wurtzite GaN [P63mc], In on Ga's site next to a vacancy of Ga, charge -1, spin 1, about Cs symmetry, nucleus: Ga with 4 N at 1.85 to 1.98 Å, 3.3 Å from the atom with the most spin, mean of 2 alike by PBEsol on HSE06 geometries => ⁶⁹Ga quadrupolar coupling constant CQ -23.3 MHz, site spin magnetisation (Voronoi-cell integration) 0.001 electrons